formula, space group, system, functional, min. optical phonon freq. at Γ (imag. as negative) [1/cm], average high-frequency dielectric constant, zero-frequency electronic refractive index (directional average)
MgCN2, P63/mmc, +6.75% shear strain between [1-100] and [0001], DFT-r2SCAN, 52.91, 3.231, 1.797